DFT results

The Si–Si complex (Si_Hf–Si_Hf) in monoclinic HfO2 (total magnetic moment 0 μB for q = -2 and 1 μB for q = -3, metastable configuration at q = -2) was studied in HISS (remark: one charge is never the lowest (negative U); the pair isn't bound at some charges; this method missed its lab check), where its (2−/3−) thermodynamic transition level above the valence band edge equals 6.23 eV and its (2−/3−) thermodynamic transition level below the conduction band edge equals 0.35 eV.
The vacancy–Si complex (V_Ga–Si_Ga) in zincblende GaP (charge-state-specific ground-state geometry) was studied in DD-r2SCAN (remark: the spin is unsure; not checked against measurements), where its P_min (q = 0), lowest principal value of the elastic dipole tensor P_ij (P > 0 for expansion) equals -9.5 eV, its middle principal value of the elastic dipole tensor P_ij at q = 0 (positive = expands the crystal) equals -8.9 eV and its P_1 in the 0 charge state (elastic dipole principal values ordered P_1 ≥ P_2 ≥ P_3, positive for dilatation of the crystal) equals -2.3 eV.
Within HSE06, H at an interstitial site in amorphous In-Ti oxide (In:Ti = 5:1 at. ratio) (remark: a learned potential made the glass; the activation energy is too high, to judge by measurements on In-Ga-Zn oxides) is found to have a standard deviation across samples of the long-range diffusion barrier starting from the lowest-energy site, charge +1 of 0.16 eV.
gaseous Hf(NMe2)2(NSi2H6) (name: bis(dimethylamido)(disilylamido)hafnium) was studied in ωB97M-V//ωB97X-D3(BJ) (remark: not checked against measurements), where its EA_ad equals 0.59 eV.
The Mn-N pair (Mn on Ru's site and interstitial N) in Ru [P63/mmc] (96-site supercell, 1.90 Å apart, sharing 2 host neighbours, N beside 5 Ru) was studied in RPBE on rescaled r2SCAN geometries (remark: not checked against measurements; the functionals find different magnetic states), where its pair binding energy (positive when binding is favorable) equals 0.522 eV.
Within r2SCAN on HSE06 geometries, Sc on Zr's site next to Sc on Zr's site in monoclinic ZrO2 [P21/c] (charge -1, spin 1/2, about C1 symmetry, nucleus: O with 3 Zr at 2.05 to 2.20 Å, 2.72 Å from the atom with the most spin) (remark: this charge is never the stable one; in a test radical the isotropic part was over 25% off the all-electron value) is found to have a ¹⁷O A_iso of -13.0 MHz and an anisotropic ¹⁷O hyperfine coupling constant b (A∥ = a + 2b) of -10.5 MHz.
the reaction Al(N(CH3)2)3* → Al(N(CH3)2)2* + N(CH3)2* on Al-terminated θ-CuAl2(001) precovered with 15.9 Al per nm² (1.83 nm² cell) was studied in harmonic transition-state theory on r2SCAN+rVV10//rev-vdW-DF2 (remark: the same calculation in rev-vdW-DF2 missed its lab check on clean surfaces' barriers; an adsorbed state may be short-lived; the surface itself rearranges; may be too fast, as any rise to the separated fragments isn't counted), where its log10(k_1/s⁻¹), forward step, T = 200 °C equals 6.9, its log10(k_1/s⁻¹), forward step, T = 300 °C equals 8.0 and its log10(k_1/s⁻¹), forward step, T = 400 °C equals 8.8.
N on C's site next to interstitial H in C [Fd-3m] (charge +1, C3v symmetry) was studied in r2SCAN, where its bond length r(H–N) in the defect centre equals 1.076 Å and its total spin magnetic moment equals 1 Bohr magnetons.
Within r2SCAN molecular dynamics, one impact of a neutral 25 eV Ar atom on initially clean Si(100)-p(2×2) buckled-dimer surface with Cl at a coverage of 13.5 × 10¹⁴ cm⁻² (impacting along the normal, with in-plane distances of 1.76 Å from Cl (2.7 Å below the surface top) and 1.50 Å from Si (7.7 Å below the surface top), at 0 K) (remark: not checked against measurements; a longer run might end differently; one trajectory, not a mean) is found to have a number of substrate bonds left broken of 0.00.
Within LC-ωPBE-D3(BJ)/SMD//B3LYP-D4, the breaking of the Si-N bond in a cluster model of SiCN, Si(CH3)2(NH2)-NHSiH3, on reaction with H2F3⁻ in the aqueous phase (microsolvated by 3 extra waters, 1 mol/L etchant, associative route) (remark: this method missed its lab check) is found to have a relative Gibbs energy of intermediate 3 (adduct, 25 °C, separated reactants = 0) of -6.6 kJ mol⁻¹ and a Gibbs energy ΔG of the post-reactive complex relative to the reactants at infinite separation (25 °C) of -52.3 kJ mol⁻¹.
a SiH3SiH2SiH2 adsorbate on Si-terminated CoSi2(111) bearing 9.0 Cl atoms nm⁻² (periodic surface cell of 1.12 square nanometres) was studied in RPBE//rev-vdW-DF2 (remark: the same calculation in rev-vdW-DF2 missed its lab check on clean surfaces; the surface itself rearranges; the layer rearranges into a higher form than its reference, and a lower one may exist; may include a further rebuilding of the surface), where its ΔE_form (ref. SiH4(g) and H2(g)) equals 2.17 eV.
Ni(acac)2 adsorbed on Al/Ni-terminated NiAl(110) precovered with 1.2 acac per nm² (1.64 nm² cell, acac: acetylacetonate) was studied in optB88-vdW//rev-vdW-DF2 (remark: the same calculation in rev-vdW-DF2 missed its lab check on clean surfaces), where its E_ads (negative if bound) equals -2.41 eV and its change in E_ads with respect to the pristine surface (positive = less strongly bound) equals -0.38 eV.